{"formula": "gas-phase abstraction Al(CH3CH(CH3)O)(CH3)2 + F -> Al(CH3C(CH3)O)(CH3)2 + HF", "xc": "PW6B95-D3(BJ)//ωB97X-D3(BJ)", "enthalpy change of the reaction at 298 K [kJ/mol]": -182.6}
{"formula": "a-InGaZnO (In:Ga:Zn = 1:4:1)", "case": "Ga atom (bonded to 5 O at 1.87 to 2.06 Å), quenched, defect-free, sample ID 6", "xc": "r2SCAN with semicore states", "remark": "such values missed their lab check; a learned potential made the glass", "nuclear quadrupole coupling constant C_Q of ⁷¹Ga [MHz]": -12.6}